At the transition-state theory on r²SCAN+rVV10 (no better than guessing on published processes) level, the initial uptake of RuO4 after the inhibitor (dimethylamino)trimethylsilane (100 Pa; a layer with a one-molecule gap in each cell wherever it stays, which leaves SiOCH with none) on Cu(111) (bare) versus SiOCH, represented by methylated amorphous SiO2 with 2.8 Si–CH3 and 1.4 OH per nm² (precursor supplied at 10 Pa) (remark: this method missed its lab check on sticking probabilities; first steps on ideal surfaces, not a film's selectivity; one patch of a glass that a learned potential made; the slab may have a lower form; this approach missed its lab check on selectivity; uptake on Cu(111) may be too high; uptake on SiOCH may be too low) shows a log10 uptake rate on Cu(111) minus log10 uptake rate on SiOCH at 150 °C of 13.2, a log10 uptake rate on Cu(111) minus log10 uptake rate on SiOCH at 250 °C of 11.5 and a log10 uptake rate on Cu(111) minus log10 uptake rate on SiOCH at 350 °C of 10.2.